Calculated properties

[r²SCAN+U] trigonal UCaCsBr6 [P-31c]: band center ε_4p − E_VBM of occupied Br states = -3.28 eV
[r²SCAN] tetragonal AgDySb2 [P4/nmm]: optical dielectric constant (real part, 633 nm) = 5.1, optical dielectric constant (imaginary part, 633 nm) = 15